DFT results

* cubic O4 Pb1 Sr3 (Pm-3m): DFT-PBEsol transverse speed of sound in a polycrystal 2.869 km/s, elastic Debye temperature 370.1 K